Formula & System & Theory & Shortest N(adsorbate)-Cu(surface) bond length [angstrom] \\
\hline
atomic N/Cu(111), clean surface & coverage 1.14 per nm² & r²SCAN+rVV10 & 1.82 \\